Task: estimate the GAM result for In₄N₂PSb (P3m1) (-3% biaxial strain in the (0001) plane) (remark: doubtful).
Answer: strain energy 12.64 meV per atom